Task: estimate the DFT (LDA) result for Rb2CaMgF6 (Fm-3m, No. 225).
Answer: ν_H 0.271, longitudinal wave velocity of the polycrystalline aggregate 5.676 km s⁻¹, transverse sound velocity v_t of the polycrystalline aggregate 3.184 km s⁻¹ and θ_D^el 434.8 K

Task: estimate the r²SCANh+SOC result for Hg2Zn5S5Te2 (R3m, No. 160).
Answer: V/N 23.7 Å³/atom

Q: What does SCAN give for TiMoCAs (P-6m2, No. 187)?
A: The average DOS within approximately ±0.2 eV of the Fermi level is 0.379 states/eV per atom.

Q: What does RPA@r²SCAN give for SrCaAuBi (F-43m, No. 216)?
A: The formation energy is -0.90 eV/atom.